First-principles data

Formula; Space group; System; Method; Remark; Relative energy taking the Cm atomic ordering with 44% unlike-species pairs as zero [meV/atom]
HfZr2S2Te3Se; P1; -; HSE06+D3(BJ); doubtful: it includes the strain energy of another functional's geometry; -7.307
AlGa2N3; Cm, #8; Cm atomic arrangement with 39% mixed pairs; MACE-MPA-0 (machine-learned potential); -; -0.957
B2SbAs; P3m1, #156; -; HSEsol; doubtful: it includes the strain energy of another functional's geometry; 11.13
AlGa2P3; Cm, #8; Cm atomic arrangement with 50% mixed pairs; GFN1-xTB (tight binding); -; -1.802
In4Se5S3; Cm, #8; Cm atomic arrangement with 33% mixed pairs; r2SCAN+D3(BJ); -; -0.697
Zn2SSe; Cm; Cm order with 61% unlike pairs; PET-OMat-S (machine-learned potential); -; -3.035